First-principles data

PBEsol gives a (010) slab of ClH2O2Yb (space group P21/m, no. 11) (3.5 Å film) an E_surf of 0.4 J m-2. PET-MAD-S 1.6 (machine-learned potential) predicts that a (110) slab of Au8Ir (space group I4/mmm, no. 139) (12.2 Å film) has an E_surf of 1.1 J m-2. HISS predicts that the (100) surface of Tl2MnSnTe4 (space group I-42m) (8.4 Å film) (remark: not the ground state; doubtful: it includes the strain energy of another functional's geometry) has an E_surf of 0.1 J m-2. PBEsol predicts that a (110) slab of Al5Ni2Pt2Ru (space group P4mm, no. 99) (6.4 Å film) has an E_surf of 1.7 J m-2. BLYP predicts that the (110) surface of Nb2MnPd (space group P4/mmm) (4.1 Å film) (remark: doubtful: it includes the strain energy of another functional's geometry) has an E_surf of 1.6 J m-2. PBEsol gives a (100) slab of Ag2Ba2CoO2Se2 (space group I4/mmm, no. 139) (4.0 Å film) an E_surf of 0.7 J m-2. PET-OMat-S (machine-learned potential) gives a (100) slab of Ba2Bi (space group I4/mmm, no. 139) (10.4 Å film) an E_surf of 0.2 J m-2. r2SCAN gives a (110) slab of IrMo (space group P4/mmm, no. 123) (9.7 Å film) an E_surf of 3.4 J m-2. HSE12s predicts that a (100) slab of SiTa2 (space group Pnma, no. 62) (10.1 Å film) (remark: doubtful: it includes the strain energy of another functional's geometry) has an E_surf of 3.6 J m-2. PBEsol gives the (10-10) surface of MgY2Rh3 (space group P-3m1) (12.1 Å film) an E_surf of 1.7 J m-2. r2SCAN gives the (11-20) surface of Li2BaSrBi2 (space group P-3m1) (9.9 Å film) an E_surf of 0.6 J m-2. PBEsol gives a (110) slab of AsLa2Pd (space group Cmcm, no. 63) (8.1 Å film) an E_surf of 1.1 J m-2. r2SCAN gives a (10-10) slab of Ga3Ge2Y3Zn (space group P-62m, no. 189) (12.2 Å film) an E_surf of 1.0 J m-2. HSE06 gives the (010) surface of CdZnS2 (space group Cm) (3.9 Å film) an E_surf of 0.3 J m-2. MACE-MPA-0 (machine-learned potential) predicts that a (110) slab of FeN4 (space group P-1, no. 2) (5.3 Å film) has an E_surf of 1.4 J m-2. HSE03 predicts that a (001) slab of Pt2W (space group Cmcm, no. 63) (6.8 Å film) (remark: doubtful: it includes the strain energy of another functional's geometry) has an E_surf of 2.1 J m-2. PBEsol predicts that a (100) slab of O8Rb (space group C2/m, no. 12) (14.0 Å film) has an E_surf of 0.0 J m-2. PBEsol gives a (100) slab of C4NbTa2Ti (space group I-4m2, no. 119) (6.6 Å film) an E_surf of 1.8 J m-2. vdW-DF3-opt2 gives a (100) slab of Cd3Hg2Te5 (space group Imm2, no. 44) (9.2 Å film) (remark: doubtful: it includes the strain energy of another functional's geometry) an E_surf of 0.3 J m-2. PBEsol predicts that a (110) slab of GeNb2Ni2Si (space group Pmc21, no. 26) (9.8 Å film) has an E_surf of 2.8 J m-2. HSE06 gives the (010) surface of La2WMoC3 (space group Cm) (3.4 Å film) (remark: doubtful: it includes the strain energy of another functional's geometry) an E_surf of 1.5 J m-2. PET-MAD-S 1.6 (machine-learned potential) gives the (001) surface of Ti6CN2 (space group P42/mnm) (13.7 Å film) an E_surf of 2.9 J m-2. PET-OMAD-S (machine-learned potential) predicts that a (100) slab of Ag2Zr (space group I4/mmm, no. 139) (7.0 Å film) has an E_surf of 1.8 J m-2. SevenNet-0 (machine-learned potential) gives the (010) surface of V5Pd (space group C2/m) (9.1 Å film) an E_surf of 2.7 J m-2. r2SCAN+SOC gives the (001) surface of Ta3W2C5 (space group Immm) (15.5 Å film) (remark: doubtful: it includes the strain energy of another functional's geometry) an E_surf of 2.5 J m-2. PBEsol predicts that a (110) slab of CoHfInTi (space group P4mm, no. 99) (8.4 Å film) has an E_surf of 1.5 J m-2. PET-OMat-S (machine-learned potential) predicts that a (10-10) slab of HfN (space group P63/mmc, no. 194) (5.4 Å film) has an E_surf of 1.5 J m-2. r2SCAN+SOC predicts that the (100) surface of CsRbH2Cl4 (space group I422) (14.3 Å film) (remark: doubtful: it includes the strain energy of another functional's geometry) has an E_surf of 0.1 J m-2. PBEsol gives a (010) slab of Al4CoNi4Ti (space group Cm, no. 8) (8.1 Å film) an E_surf of 1.9 J m-2. AM05 gives a (110) slab of InRuSc2 (space group P4/mmm, no. 123) (6.9 Å film) (remark: doubtful: it includes the strain energy of another functional's geometry) an E_surf of 1.7 J m-2. r2SCAN+D3(BJ) predicts that a (10-10) slab of AlCaGa2Pd4 (space group R-3m, no. 166) (6.2 Å film) (remark: doubtful: it includes the strain energy of another functional's geometry) has an E_surf of 1.6 J m-2. r2SCAN gives the (100) surface of Cu2GeSeTe2 (space group Imm2) (8.5 Å film) an E_surf of 0.4 J m-2.